When SnCrCs₂Cl₆ in I4/mmm is calculated with HSE06 hybrid DFT, the E_form is -1.63 eV atom⁻¹.
We ran r2SCAN meta-GGA on ReMn6Ir6 in Immm and found that its E_form is -0.40 eV atom⁻¹.
We ran r2SCAN meta-GGA on YLi₃Sb₂ in P3̄m1 and found that its E_form is -0.98 eV atom⁻¹.
We ran DFT (PBE) on KMnCrCl6 in R3 and found that its E_form is -1.27 eV atom⁻¹.
We ran r2SCAN meta-GGA on U5N4S in P63/mmc and found that its E_form is -1.50 eV atom⁻¹.
We ran r²SCAN+rVV10 on AlLi₃S₃ in Cc and found that its E_form is -1.44 eV atom⁻¹.
When ThNbN2 in Pnma is calculated with r2SCAN meta-GGA, the E_form is -1.59 eV atom⁻¹.
We ran r²SCANh on Sb₂Se₃ in P3̄m1 and found that its E_form is -0.25 eV atom⁻¹. Experiment gives Sb2Se3 (Pnma) a formation enthalpy of -127.7 kJ/mol, or -0.2647 eV/atom (298 K).